Calculated properties

Calculations on Lu on Hf's site next to Si on Hf's site in monoclinic HfO2 (P21/c) (charge -1, C1 symmetry, local vibrational mode: the 2nd highest of 2, mainly a stretch of O-Si) with PBEsol at r²SCAN's lattice (remark: its lab check passed, but had no case like this; may lie within the host's longitudinal optical band) yield a harmonic wavenumber of 831 cm-1.

With r²SCAN+rVV10, we obtain for the band of the symmetric Si-Cl stretch of Cl bonded to Si (mixed with the motion of the slab's own bonds; Si-Si stretch of Si bonded to two Cl and two Si; one mode per cell) at the reacting site after the step SiCl2(g) → SiCl2* (at the two atoms of one dimer (bare Si and bare Si)) on clean Si(001)-(2×1) surface (2.4 nm² cell) (remark: the product may have lower forms; less sure, as it couples to atoms that were held) a harmonic wavenumber of 405 cm-1.